HISS gives NiBi₂ [C2/m] (uniaxial [001] strain of +0.8%) a calculated bandgap energy of 0.0 eV.
r2SCAN meta-GGA predicts that In3N2P [P3m1] has a calculated bandgap energy of 0.0 eV.
GW (G0W0@HSE06) gives Sc₂SiGeO₇ [Cm] a calculated bandgap energy of 7.6 eV.
vdW-DF2 predicts that C₃H₁₂GaN [R3m] has a calculated bandgap energy of 5.4 eV.
DFT (PBEsol) predicts that BaHfV₂O₈ [P3̄m1] has a calculated bandgap energy of 3.1 eV.
r2SCAN meta-GGA predicts that scheelite-type lutetium arsenate (lattice fixed to that of LuVO₄) has a calculated bandgap energy of 4.5 eV.
DFT (PBEsol) predicts that GaAl2NP2 [Imm2] (at 6 GPa) has a calculated bandgap energy of 0.4 eV.
DFT-LDA predicts that Mo₂ReSSe₅ [Cm] ((001) in-plane biaxial strain of -2.4%, no out-of-plane cell relaxation) has a calculated bandgap energy of 0.0 eV.
MS2 gives RbMg₄Sb₃ [P4/mmm] (pressure: 2 GPa) a calculated bandgap energy of 0.8 eV.
HSE12s predicts that Pd₂Ni₄AgAuSn₄ [Immm] has a calculated bandgap energy of 0.0 eV.
SCAN0 gives LiNbO3-type magnesium titanate a calculated bandgap energy of 6.2 eV. Experiment gives MgTiO3 (R-3) a band gap of 3.7 eV (298 K).
DFT-LDA predicts that MgLaNi₂As₂ [P3̄m1] has a calculated bandgap energy of 0.0 eV.